When an In atom (bonded to 6 O; to 5 O without the defect; 2.45 Å from the defect) at interstitial H (charge -1; as a hydroxyl; nearest metals Ga at 2.4 Å, In at 2.4 Å, In at 2.7 Å, Ga at 2.9 Å and In at 2.9 Å) in amorphous In-Ga-Zn oxide (In:Ga:Zn = 5:1:3) is calculated with LAK on r2SCAN geometries (remark: such values missed their lab check, which had only other elements; a learned potential made the glass; the structure isn't a minimum in HSE06; metals trap two of the electrons, and in HSE06 such forms are almost never as stable as charge +1; includes a lasting rearrangement of the glass), the C_Q(¹¹⁵In) is -127 MHz.

We ran transition-state theory on rev-vdW-DF2//r2SCAN+rVV10 on the reaction H* + H* → H2(g) (recombinative desorption; both atoms leave one Si atom) with both atoms from the first of two neighbouring top atoms that aren't dimerised (SiH-H and SiH-H) on H-covered Si(001)-2×1, strained by −1.5% in its plane (2.29 nm² cell) (remark: r2SCAN+rVV10 missed its lab check on barriers; a higher saddle may lie on the way) and found that its common logarithm of the reaction rate constant over the barrier (s⁻¹) at T = 400 °C is 1.1, its common logarithm of the reaction rate constant over the barrier (s⁻¹) at T = 600 °C is 4.3, its common logarithm of the reaction rate constant over the barrier (s⁻¹) at T = 800 °C is 6.3 and its common logarithm of the reaction rate constant over the barrier (s⁻¹) at T = 1000 °C is 7.7.

We ran r2SCAN ΔSCF on r2SCAN+rVV10 geometries on a Cl atom (in C2H6ClSi; bonded to Si) of reacted SiMe2Cl2 (split into C2H6ClSi (on O) and Cl (with no bond to the surface)) on a-Al2O3 (7.2 OH/nm²) (coverage 0.90 per nm²) (remark: its lab check passed, but had no case like this; one small patch, and a learned potential made the glass; the surface is metastable, as it has a lower form; other products may be lower) and found that its BE(Cl 2p3/2) relative to E_vac of the surface prior to adsorption (single-line experimental calibration) is 204.94 eV.

When an In atom (bonded to 5 O; 2.57 Å from the defect) at interstitial H (charge -1; as H on metal; nearest metals In at 1.8 Å, In at 1.9 Å, In at 2.6 Å, Zn at 3.2 Å and In at 3.6 Å) in amorphous InGaZnO4 (cooled at 270 K/ps) is calculated with HSE06 on r2SCAN geometries (remark: such values missed their lab check, which had only other elements; a learned potential made the glass; usually not the lowest form at this charge), the C_Q(¹¹⁵In) is -262 MHz.

When a beryllium dopant on a carbon site in 4H-SiC (on the 2a site with 4 Si neighbours at a mean 1.89 Å) is calculated with r2SCAN with HSE06 band edges (remark: an unsure finite-size correction; the host's gap may be too narrow), the transition level ε(+4/+3) measured from the VBM is 0.75 eV, the transition level ε(+4/+3) measured down from the CBM is 2.38 eV, the transition level ε(+3/+1) measured from the VBM is 0.98 eV and the transition level ε(+3/+1) measured down from the CBM is 2.16 eV.

When a fluorine dopant on a selenium site in 2H-WSe2 is calculated with HSE06 (remark: a charge may not be stable; this method missed its lab check), the lowest thermodynamically stable charge state is -1 e.

When an O atom (neighbours Ga at 1.89 Å (which has 4 O), Zn at 2.17 Å (4 O), In at 2.18 Å (5 O), In at 2.32 Å (5 O); 2.42 Å from the defect) at an O vacancy (charge +2; the missing O was bonded to 2 In, 1 Ga and 1 Zn; nearest metals Zn at 1.9 Å, In at 2.3 Å, In at 2.5 Å, Ga at 2.5 Å and Ga at 3.6 Å) in amorphous In-Ga-Zn oxide (In:Ga:Zn = 10:1:1) is calculated with r2SCAN (remark: not checked against measurements; a learned potential made the glass; without the cell's charged background, about 0.2 eV higher per unit of positive charge; with the core hole its sign may differ), the initial-state O 1s core-level binding energy shift relative to the O average in the defect-free film is 0.68 eV and the ΔE_B(O 1s, initial state) with respect to the same site in the defect-free cell is 0.58 eV.

When a silicon self-interstitial in Hf2Si in I4/mcm (in an open site, not as a dumbbell, lowest such form found) is calculated with RPBE + dilute-defect thermodynamics with r2SCAN vibrations (remark: not checked against measurements), the log₁₀ of the thermal-equilibrium defect concentration per lattice site at 400 °C at exact stoichiometry is -30.3, the lg c_d at thermal equilibrium, 400 °C, +0.2 at.% Hf off stoichiometry, c_d per lattice site is -44.8 and the lg c_d at thermal equilibrium, 400 °C, +0.2 at.% Si off stoichiometry, c_d per lattice site is -20.4.

When Ni at the Σ3 STGB (boundary plane (111), tilt axis [1-10]) in bcc W (1.44 solute atoms per nm²) is calculated with PBEsol (remark: the same calculation in r2SCAN missed its lab check), the strongest-binding-site segregation energy, relative to the most stable site in bulk W (negative if bound) is -1.86 eV.

When the gas-phase dissociative ionization e⁻ + Pd(allyl)2 → Pd(allyl) + allyl⁺ + 2 e⁻ is calculated with B2GP-PLYP-D3(BJ)//ωB97X-D3(BJ) (remark: not checked against measurements), the thermodynamic energy threshold E_thr at 0 K is 11.17 eV.

When the reaction SiH4(g) → SiH3* + H* (dissociative adsorption; SiH3 goes to the Ge atom and H to the Si atom) at the two atoms of one dimer (bare Si and bare Ge) on hydrogen-passivated (2×1) reconstruction of the silicon (001) surface, outside the reaction site (2.36 nm² cell) is calculated with ωB97M-V//r2SCAN+rVV10 with a CCSD(T) cluster correction (remark: r2SCAN+rVV10 missed its lab check on barriers), the activation energy with respect to the adsorbed reactant is 0.40 eV, the apparent barrier referenced to separated reactants is 0.07 eV, the reverse barrier is 2.27 eV and the energetic span of the reaction path (largest rise from any state to a later one) is 0.40 eV.

We ran PBEsol on N on P's site in zinc-blende BP in F-43m (neutral) and found that its d_N–B (4 nearest B) is 1.70 Å and its radial force constant k_r between N and each of its 4 nearest B neighbours is 3.5 eV/Å².